interfacial Mo in the Rh(111)/SiO2(0001) coincidence interface (crystalline SiO2, α-quartz structure, O-terminated), Γ = 1/0.81 atoms/nm², 13:4 interface supercell, twisted by 13.9°, SiO2 lattice strained -1.5% and -1.5% by PBEsol (remark: the same calculation in r2SCAN missed its lab check; an idealized interface, with no sites tried inside the SiO2; the fracture surfaces are metastable; the bare oxygen-rich face may have a lower form) → effect of solute on work of separation, per solute atom, Rice-Wang (positive = cohesion-enhancing, negative = embrittling), Rh-side fracture surface carrying the solute 0.88 eV
interstitial H at the coincidence interface of Al-terminated θ-CuAl2(001) with two sheets of graphene, a single solute atom per 1.08 nm², 3:20 in-plane cell ratio, misoriented by 15°, graphene strained 3.5%/-0.4% by rev-vdW-DF2 (remark: the same calculation in r2SCAN missed its lab check; an idealized interface, with no sites tried inside the graphene) → Rice-Wang cohesion enhancement per segregant atom on the graphene fracture face (negative values indicate embrittlement) 1.34 eV
Cl substituting for Co at the coincidence interface of Si-terminated CoSi2(111) with Ta-terminated WC-type TaN(0001), one solute atom per 0.86 nm², matched at 7:12 surface cells, rotated by 10.9°, TaN strained by -2.2% and -2.2% by r²SCAN (remark: this method missed its lab check; an idealized interface, with no sites tried inside the TaN; the conductor would break within itself first) → effect of solute on work of separation, per solute atom, Rice-Wang (positive = cohesion-enhancing, negative = embrittling), TaN-side fracture surface carrying the solute -4.79 eV, change in ideal work of separation per unit area on solute segregation, solute remaining on the TaN surface -0.90 J m⁻²
fluorine at the [1-10] tilt Σ3 (112) symmetric coincidence-site-lattice grain boundary in BCC W, areal solute density 1/0.74 nm⁻² by PBEsol (remark: only its sign in r2SCAN was checked against measurements) → free-surface minus interface segregation energy per solute atom (Rice-Wang, negative = embrittling), with the solute at its as-cleaved surface site -4.76 eV
Al at the Ir Σ3 (112)[1-10] symmetric tilt GB (fcc), areal solute density 1/0.72 nm⁻² by RPBE (remark: only its sign in r2SCAN was checked against measurements) → Rice-Wang strengthening energy per solute atom (positive = strengthening, negative = embrittling), solute in its most stable site on either fracture surface -0.40 eV
Mo substituting for Ni at the Σ5 (310)[001] symmetric tilt grain boundary in CsCl-type NiAl, one solute atom per 0.78 nm² by RPBE (remark: not checked against measurements) → free-surface minus interface segregation energy per solute atom (Rice-Wang, negative = embrittling), with the solute at its as-cleaved surface site 1.09 eV
Bi at the Σ5 symmetric tilt grain boundary on the (210) plane with [001] tilt axis in fcc Cu, areal solute density 1/0.86 nm⁻² by PBEsol (remark: only its sign in r2SCAN was checked against measurements) → Rice-Wang strengthening energy per solute atom (positive = strengthening, negative = embrittling), solute in its most stable site on either fracture surface -1.77 eV
N at the Σ17 (530)[001] symmetric tilt boundary in bcc Mo, areal solute density 1/0.87 nm⁻² by r²SCAN (remark: only its sign was checked against measurements) → free-surface minus interface segregation energy per solute atom (Rice-Wang, negative = embrittling), with the solute at its as-cleaved surface site -0.65 eV, ΔW_sep per unit area, no solute redistribution after cleavage -0.12 J m⁻²
S substituting for Si at the coincidence interface of tetragonal WSi2(110) with Si-terminated 3C-SiC(111), Γ = 1/0.71 atoms/nm², 4:9 interface supercell, twisted by 0.2°, SiC lattice strained -1.7% and -2.5% by PBEsol (remark: the same calculation in r2SCAN missed its lab check; an idealized interface, with no sites tried inside the SiC) → effect of solute on work of separation, per solute atom, Rice-Wang (positive = cohesion-enhancing, negative = embrittling), WSi2-side fracture surface carrying the solute -0.04 eV
Rh (fcc) sigma-9 (114)[1-10] symmetric tilt boundary containing C, areal solute density 1/1.23 nm⁻² by r²SCAN (remark: only its sign was checked against measurements; the host has moments that may be an artifact; the fracture surfaces are metastable) → Rice-Wang strengthening energy per solute atom (positive = strengthening, negative = embrittling), solute in its most stable site on either fracture surface -0.83 eV, change in work of separation per area, solute in the most favourable surface site on either side of the fracture -0.11 J m⁻²
S substituting for Si at the coincidence interface of C54 TiSi2(001) with bcc Ta(110), 1.18 nm²/solute atom, surface cells 6:15, twist θ = 10.7°, ε(Ta) = 1.6% and 0.2%, a < b < c by r²SCAN (remark: this method missed its lab check; an idealized interface, with no sites tried inside the Ta; the conductor would break within itself first) → effect of solute on work of separation, per solute atom, Rice-Wang (positive = cohesion-enhancing, negative = embrittling), TiSi2-side fracture surface carrying the solute -0.90 eV, change in ideal work of separation per unit area on solute segregation, solute remaining on the TiSi2 surface -0.12 J m⁻²
Si_Sc substitutional defect at the coincidence-site interface of Al3Sc(111) and N-terminated WC-structured TaN(0001), Γ = 1/0.87 atoms/nm², 1:4 interface supercell, twisted by 0°, TaN lattice strained -1.6% and -1.6% by PBEsol (remark: the same calculation in r2SCAN missed its lab check; an idealized interface, with no sites tried inside the TaN; the conductor would break within itself first; the fracture surfaces are metastable) → effect of solute on work of separation, per solute atom, Rice-Wang (positive = cohesion-enhancing, negative = embrittling), Al3Sc-side fracture surface carrying the solute -0.22 eV
interstitial F at the coincidence interface of Si-terminated NiSi2(111) with Ti-terminated TiN(111), Γ = 1/0.88 atoms/nm², 7:12 interface supercell, twisted by 10.9°, TiN lattice strained -2.8% and -2.8% by PBEsol (remark: the same calculation in r2SCAN missed its lab check; an idealized interface, with no sites tried inside the TiN; the conductor would break within itself first) → effect of solute on work of separation, per solute atom, Rice-Wang (positive = cohesion-enhancing, negative = embrittling), TiN-side fracture surface carrying the solute -2.55 eV
RuAl(110)/TiN(111) CSL heterointerface (Ti-terminated TiN) with interstitial C, Γ = 1/1.64 atoms/nm², 13:21 interface supercell, twisted by 11.3°, TiN lattice strained 1.7% and -1.2% by PBEsol (remark: the same calculation in r2SCAN missed its lab check; an idealized interface, with no sites tried inside the TiN; the conductor would break within itself first) → effect of solute on work of separation, per solute atom, Rice-Wang (positive = cohesion-enhancing, negative = embrittling), TiN-side fracture surface carrying the solute 0.76 eV
interstitial B atom at the Ru(0001)/CoSi2(111) coincidence interface with Si termination on the CoSi2 side, 1 solute per 0.86 nm², 7:13 surface unit cell match, twist angle 5.2°, Ru strain 2% and 2% by PBEsol (remark: the same calculation in r2SCAN missed its lab check; an idealized interface, with no sites tried inside the Ru; the conductor would break within itself first) → effect of solute on work of separation, per solute atom, Rice-Wang (positive = cohesion-enhancing, negative = embrittling), Ru-side fracture surface carrying the solute -0.02 eV
Cl located at the Σ7 (0001) twist grain boundary of hcp Ru, areal solute density 1/1.33 nm⁻² by r²SCAN (remark: only its sign was checked against measurements) → free-surface minus interface segregation energy per solute atom (Rice-Wang, negative = embrittling), with the solute at its as-cleaved surface site -3.48 eV, ΔW_sep per unit area, no solute redistribution after cleavage -0.42 J m⁻²
O interstitial at the coincidence-site-lattice interface between tetragonal WSi2(110) and Ti-terminated TiN(111), Γ = 1/0.71 atoms/nm², 4:9 interface supercell, twisted by 0.2°, TiN lattice strained 1.2% and 0.4% by r²SCAN (remark: this method missed its lab check; an idealized interface, with no sites tried inside the TiN; the conductor would break within itself first) → effect of solute on work of separation, per solute atom, Rice-Wang (positive = cohesion-enhancing, negative = embrittling), WSi2-side fracture surface carrying the solute -0.85 eV, change in ideal work of separation per unit area on solute segregation, solute remaining on the WSi2 surface -0.19 J m⁻²
Cu substituting for Si at the Σ11 (113)[1-10] symmetric tilt grain boundary in fluorite NiSi2, one solute atom per 0.72 nm² by r²SCAN (remark: not checked against measurements) → Rice-Wang strengthening energy per solute atom (positive = strengthening, negative = embrittling), solute in its most stable site on either fracture surface 0.69 eV, change in work of separation per area, solute in the most favourable surface site on either side of the fracture 0.15 J m⁻², free surface segregation energy E_seg (bulk NiSi2 substitutional reference, solute in its lowest-energy site on either fracture surface, exothermic negative) 1.01 eV
Zr at the Cu(111)/bcc Ta(110) coincidence interface, 1 solute per 0.78 nm², 14:10 surface unit cell match, twist angle 10.2°, Ta strain 3.1% and -2.7% by r²SCAN (remark: this method missed its lab check; an idealized interface, with no sites tried inside the Ta; the conductor would break within itself first) → effect of solute on work of separation, per solute atom, Rice-Wang (positive = cohesion-enhancing, negative = embrittling), Ta-side fracture surface carrying the solute 0.55 eV, areal change in interface separation energy caused by the solute, solute left on the Ta surface 0.11 J m⁻²
Cl substituting for Al at the coincidence interface of Al3Sc(111) with N-terminated TiN(111), Γ = 1/0.87 atoms/nm², 1:4 interface supercell, twisted by 0°, TiN lattice strained -3.4% and -3.4% by RPBE (remark: the same calculation in r2SCAN missed its lab check; an idealized interface, with no sites tried inside the TiN; the fracture surfaces are metastable; the conductor would break within itself first) → effect of solute on work of separation, per solute atom, Rice-Wang (positive = cohesion-enhancing, negative = embrittling), TiN-side fracture surface carrying the solute -1.49 eV
O at the Ir(111)/bcc Ta(110) coincidence interface, 1 solute per 0.77 nm², 6:5 surface unit cell match, twist angle 19.5°, Ta strain 0.8% and -1.3% by RPBE (remark: the same calculation in r2SCAN missed its lab check; an idealized interface, with no sites tried inside the Ta; the conductor would break within itself first) → effect of solute on work of separation, per solute atom, Rice-Wang (positive = cohesion-enhancing, negative = embrittling), Ir-side fracture surface carrying the solute 1.39 eV
interstitial O at the coincidence interface of B20 CoSi(001) with two sheets of graphene, one solute atom per 0.77 nm², matched at 4:15 surface cells, rotated by 15°, graphene strained by 0.8% and -3% by r2SCAN+rVV10 (remark: the same calculation in r2SCAN missed its lab check; an idealized interface, with no sites tried inside the graphene; may not be fully relaxed; the host has moments that may be an artifact; the interface was relaxed in a higher electronic state) → Rice-Wang cohesion enhancement per segregant atom on the graphene fracture face (negative values indicate embrittlement) 3.83 eV, change in the work of separation per area (solute on the graphene fracture surface) 0.80 J/m²
Al substituting for Ti at the coincidence interface of C54 TiSi2(001) with Si-terminated 3C-SiC(111), interfacial area of 0.59 nm² per solute, 3:7 surface-cell matching, rotated 10.7°, strains of 1.6% and 1% applied to SiC, a the shortest and c the longest lattice axis by PBEsol (remark: the same calculation in r2SCAN missed its lab check; an idealized interface, with no sites tried inside the SiC; includes a transfer of charge that parted faces wouldn't have) → effect of solute on work of separation, per solute atom, Rice-Wang (positive = cohesion-enhancing, negative = embrittling), SiC-side fracture surface carrying the solute -0.71 eV
S substituting for Ru at the Σ7 (321)[-111] symmetric tilt grain boundary in CsCl-type RuAl, one solute atom per 1.00 nm² by RPBE (remark: not checked against measurements) → free-surface minus interface segregation energy per solute atom (Rice-Wang, negative = embrittling), with the solute at its as-cleaved surface site -1.63 eV
Ru at the Mo(110)/TiN(001) coincidence interface, Γ = 1/0.84 atoms/nm², 12:10 interface supercell, twisted by 26.2°, TiN lattice strained -1.9% and -4.1% by PBEsol (remark: the same calculation in r2SCAN missed its lab check; an idealized interface, with no sites tried inside the TiN; the fracture surfaces are metastable) → effect of solute on work of separation, per solute atom, Rice-Wang (positive = cohesion-enhancing, negative = embrittling), TiN-side fracture surface carrying the solute 3.70 eV
TiSi2 (Strukturbericht C54), (113) twin boundary, Al on Si site, 1 solute atom per 0.72 nm², axes chosen with a < b < c by PBEsol (remark: not checked against measurements; the fracture surfaces are metastable) → Rice-Wang strengthening energy per solute atom (positive = strengthening, negative = embrittling), solute in its most stable site on either fracture surface 0.09 eV
S at the coincidence interface of Mo(110) with Si-terminated 3C-SiC(111), one solute atom per 0.84 nm², matched at 6:5 surface cells, rotated by 19.5°, SiC strained by 2.3% and 0.2% by PBEsol (remark: the same calculation in r2SCAN missed its lab check; an idealized interface, with no sites tried inside the SiC; includes a transfer of charge that parted faces wouldn't have) → effect of solute on work of separation, per solute atom, Rice-Wang (positive = cohesion-enhancing, negative = embrittling), SiC-side fracture surface carrying the solute -2.06 eV
interfacial O in the Cu(111)/N-TaN(0001) coincidence interface (N-terminated TaN, WC structure type), Γ = 1/0.66 atoms/nm², 4:3 interface supercell, twisted by 30°, TaN lattice strained -0.6% and -0.6% by RPBE (remark: the same calculation in r2SCAN missed its lab check; an idealized interface, with no sites tried inside the TaN; the fracture surfaces are metastable) → effect of solute on work of separation, per solute atom, Rice-Wang (positive = cohesion-enhancing, negative = embrittling), TaN-side fracture surface carrying the solute -3.59 eV
Co_Al substitutional defect at the (101) symmetric [010]-tilt grain boundary in θ-CuAl2, areal solute density 1/0.92 nm⁻² by r²SCAN (remark: not checked against measurements; a lower structure of the clean boundary exists) → free-surface minus interface segregation energy per solute atom (Rice-Wang, negative = embrittling), with the solute at its as-cleaved surface site 0.79 eV, ΔW_sep per unit area, no solute redistribution after cleavage 0.14 J m⁻², E_seg^FS (substitutional in bulk CuAl2 → as-cleaved surface site, negative = bound) 0.04 eV
Cl replacing Al at the coincidence interface between Al3Sc(111) and Ru(0001), 1 solute per 0.87 nm², 3:13 surface unit cell match, twist angle 16.1°, Ru strain 2.7% and 2.7% by PBEsol (remark: the same calculation in r2SCAN missed its lab check; an idealized interface, with no sites tried inside the Ru; the two sides sheared, so it depends on the coverage; the conductor would break within itself first) → effect of solute on work of separation, per solute atom, Rice-Wang (positive = cohesion-enhancing, negative = embrittling), Ru-side fracture surface carrying the solute -1.76 eV
S substituting for Si at the Σ11 (113)[1-10] symmetric tilt grain boundary in fluorite CoSi2, one solute atom per 0.94 nm² by r²SCAN (remark: not checked against measurements; the host has moments that may be an artifact; the fracture surfaces are metastable) → free-surface minus interface segregation energy per solute atom (Rice-Wang, negative = embrittling), with the solute at its as-cleaved surface site -1.59 eV, ΔW_sep per unit area, no solute redistribution after cleavage -0.27 J m⁻², E_seg^FS (substitutional in bulk CoSi2 → as-cleaved surface site, negative = bound) -1.96 eV
Au (fcc) sigma-9 (221)[1-10] symmetric tilt boundary containing Pb, areal solute density 1/0.77 nm⁻² by RPBE (remark: only its sign in r2SCAN was checked against measurements) → free-surface minus interface segregation energy per solute atom (Rice-Wang, negative = embrittling), with the solute at its as-cleaved surface site -0.53 eV